the silver indium zirconium sulfide AgInZrS4 (Imma) (300 K) was studied in r2SCAN, where its lattice thermal conductivity equals 1.3 W/(m K), its isotopically pure lattice thermal conductivity equals 1.3 W/(m K), its lattice thermal conductivity in 100 nm grains equals 1.0 W/(m K), its lattice thermal diffusivity equals 0.77 mm²/s, its isochoric heat capacity equals 1.69 MJ/(m³ K) and its heat capacity weighted anharmonic linewidth percent of frequency equals 6.2. Within r2SCAN, Mg6Sn2Ge (Immm) (at 300 K) is found to have a lattice thermal conductivity of 5.3 W/(m K), an isotopically pure lattice thermal conductivity of 5.5 W/(m K), a lattice thermal conductivity in 100 nm grains of 3.4 W/(m K), a lattice thermal diffusivity of 3.3 mm²/s, an isochoric heat capacity of 1.60 MJ/(m³ K) and a heat capacity weighted anharmonic linewidth percent of frequency of 1.3. Within r2SCAN, BaIn(BO3)F2 (P63/m) (at 300 K) is found to have a lattice thermal conductivity (a) of 1.1 W/(m K), a lattice thermal conductivity (b) of 1.1 W/(m K) and a lattice thermal conductivity (c) of 1.8 W/(m K). the strontium cobalt oxide SrCo6O11 (P63/mmc) (600 K) was studied in r2SCAN+U, where its lattice thermal conductivity equals 6.0 W/(m K), its isotopically pure lattice thermal conductivity equals 6.1 W/(m K), its lattice thermal conductivity in 100 nm grains equals 4.7 W/(m K), its lattice thermal diffusivity equals 1.5 mm²/s, its isochoric heat capacity equals 3.92 MJ/(m³ K) and its heat capacity weighted anharmonic linewidth percent of frequency equals 2.0.